Computed values

1. InGaZnO₄ (amorphous, low density, 4.75 g/cm³), Ga atom (bonded to 4 O at 1.84 to 1.92 Å), defect-free, quenched sample 5: r²SCAN with semicore states (remark: such values missed their lab check; a learned potential made the glass) C_Q(⁷¹Ga) 26.5 MHz
2. Sc at the [11̄0]-tilt Σ11 (113) symmetric grain boundary in fcc Ir, substituting for Ir, 8.16 solute atoms per nm²: PBEsol + Landauer transport (remark: the same calculation in r2SCAN missed its lab check on pure metals' clean boundaries; may not be converged) solute contribution to the specific grain boundary resistance 0.95 fΩ m², area-specific resistance 1.23 fΩ m², electron reflection coefficient R (mean) 71.6 %, Landauer conductance per unit area 0.5822 ×10¹⁵ S/m²
3. polar orthorhombic (Pca21) HfO2 with Er on 12.5% of the cation sites and compensating vacancies on 3.12% of the O sites, stress-free, one quasi-random Hf28Er4O62 cell, single domain, axis 1 the long one and 3 along the polarization as counted from fluorite: r²SCAN+rVV10 clamped-ion piezoelectric coefficient e33 0.50 C/m², e33 (internal-strain contribution) -1.20 C/m², C33 at fixed internal atomic coordinates 436 GPa
4. BN (boron nitride) in F4̄3m, W substituting for B (W_B), neutral, 1 unpaired electron, 1e20 defects/cm³: PBEsol (partly with r²SCAN force constants) + T-matrix and Boltzmann transport (remark: the same calculation in r2SCAN missed its lab check; leaves out scattering by the defect's spin or reorientation; from a small supercell, whose images affect the defect strongly; the force constants are rough; sensitive to a small gap between the defect's levels) ⟨τph-def⁻¹⟩ at 3 THz (IFC perturbation only) 0.56 ns⁻¹, ⟨τph-def⁻¹⟩ at 4 THz (IFC perturbation only) 2.0 ns⁻¹, ⟨τph-def⁻¹⟩ at 6 THz (IFC perturbation only) 17 ns⁻¹, ⟨τph-def⁻¹⟩ at 8 THz (IFC perturbation only) 140 ns⁻¹, ⟨τph-def⁻¹⟩ at 12 THz (IFC perturbation only) 200 ns⁻¹, ⟨τph-def⁻¹⟩ at 16 THz (IFC perturbation only) 160 ns⁻¹
5. InAl₇N₈ in Cm, B substituting for Al (B_Al), an ordered alloy, on the 4b site with 4 N neighbours at a mean 1.89 Å: r²SCAN shortest B–N bond length, q = +1 1.50 Å, B off-site displacement, q = +1 0.55 Å
6. amorphous HfO₂ with 6.7 F/nm², reaction Hf* + 4 F* + 4 HNMe2(g) → Hf vacancy + Hf(NMe2)4(g) + 4 HF(g) at a top Hf atom (originally bonded to 5 F and 1 O), 1.19 nm² cell: HSE06-D3(BJ)//r²SCAN+rVV10 (remark: r2SCAN+rVV10 missed its lab check on which materials etch; one patch of a glass that a learned potential made; the surface is metastable, as it has a lower form) overall reaction energy, normalized per atom removed 8.49 eV
7. splitting of chemisorbed Al(CH₃)I into adsorbed Al(CH₃) and an iodine adatom on Al-terminated θ-CuAl₂(001): harmonic transition-state theory on optB88-vdW//rev-vdW-DF2 (remark: the same calculation in rev-vdW-DF2 missed its lab check on barriers) log10 of the forward rate constant in s⁻¹ at 200 °C 9.7, log10 of the forward rate constant in s⁻¹ at 300 °C 10.3, log10 of the forward rate constant in s⁻¹ at 400 °C 10.7, lg(k_rev/s⁻¹) at 300 °C, site-normalised, unit coverages 12.4
8. the reaction H2O* + O* → 2 OH* on Mo(110) precovered with 10.7 O per nm², 1.12 nm² cell: harmonic transition-state theory on rev-vdW-DF2 (remark: this method missed its lab check on clean surfaces' barriers; the layer rearranges into a lower form than its reference; the layer has a lower arrangement that the search missed) log10 of the forward rate coefficient in s⁻¹ per surface site at 200 °C, for unit coverages of the reactants 9.2, log10 of the forward rate coefficient in s⁻¹ per surface site at 300 °C, for unit coverages of the reactants 9.7, log10 of the forward rate coefficient in s⁻¹ per surface site at 400 °C, for unit coverages of the reactants 10.1